Simulation summary

## CaVO3(OH) [Cm]
r2SCAN results
volume: 11 Å³/atom

## NbReO6 [#79]
r2SCAN+rVV10 results
volume: 14 Å³/atom

## Ti2S3 [#160]
vdW-DF3-opt2 results
volume: 18 Å³/atom

## CaCd3 [#221]
r2SCAN results
volume: 25 Å³/atom